DFT results

C40 tantalum disilicide(0001) surface [P6222], 6.6 Å film by r²SCAN+SOC -> calculated band gap 0.00 eV [experiment: bulk TaSi2 (P6222): band gap = 0 eV (a metal, no gap)]
MnP-type nickel monosilicide, Ti substitutional on Ni, 1 in 16 by DFT-PBE -> lattice constant a 5.249 angstrom, b-axis length 3.322 angstrom, c 5.736 angstrom, ⟨d_NN⟩ (dopant site, 10-fold coordination) 2.593 angstrom, relative change in volume per atom 2.348 %
Tl2Ti2AsPSe10 [Cm] by DFT-PBE -> ρ 4.755 g cm⁻³, mean nearest-neighbour (NN) spacing 2.450 angstrom, lattice constant a 19.23 angstrom, b-axis length 7.411 angstrom, c 6.985 angstrom, conventional unit cell angle β 100.8 deg
rock-salt InN [Fm-3m], (001) surface, 11.6 Å film by DFT-PBE (remark: doubtful: it includes the strain energy of another functional's geometry) -> γ_surf 0.66 J m⁻²
wurtzite copper monochloride(10-10) surface, 9.9 Å film by DFT-PBE (remark: doubtful: the cells may differ in a second way, such as a distortion that only some of them made, so their differences needn't come from the stated change) -> E_vac − E_CBM 4.19 eV
Ba2TiPbO6 [P4mm], neutral Ti self-interstitial, 30-atom cell, from the pure elements by DFT-PBE -> formation enthalpy -2.63 eV
BaMoAsPO8 [Cm] by MS2 -> net magnetization 0.17 μ_B/atom
manganous oxide (MnO), film, in (001) orientation,, about 11 Å thick, with Co for the outermost Mn by DFT-PBEsol -> net magnetization 1.80 μ_B/atom
MgZn3S3Se(010) surface [Cm], 7.8 Å film by PBE+D3 -> E_vac − E_CBM 3.21 eV
Ta2NbTe6 [Cm], (010) surface, 3.6 Å film by DFT-PBE -> γ_surf 0.40 J m⁻²
monoclinic hafnium(IV) oxide(001) surface [P21/c], 7.9 Å film by HSE06@PBE -> E_vac − E_CBM 2.36 eV [experiment: HfO2 (phase not stated): electron affinity = 2.7 eV]
VPtNi(110) surface [Imm2], 6.5 Å film by PET-OMat-S (machine-learned potential) -> γ_surf 2.06 J m⁻²